When scandium replacing silicon next to scandium replacing silicon in 4H-SiC is calculated with HSE06 (remark: shallow levels aren't counted), the highest stable charge is 0 e and the lowest stable charge is -2 e.
We ran r²SCAN on orthorhombic Y7Au2Te2(010) surface (space group Imm2) (terminated by YTe2 over Y) and found that its work function is 3.69 eV.
When a vacant arsenic site in orthorhombic SrCaMgSbAs (space group Cmc2_1) (in the growth limit that most favours this defect) is calculated with r2SCAN+rVV10 with HSE06 band edges, the formation energy with Fermi level in mid gap is 1.33 eV.
When CaCu5-type LaNi5(0001) surface (space group P6/mmm) (terminated by 3 Ni over LaNi2) is calculated with r²SCAN, the work function is 4.66 eV. When LaNi5 (phase not stated) is measured, the work function is 3.47 eV (1200 to 1450 K, thermionic, at maximum emission current, thermionic emission).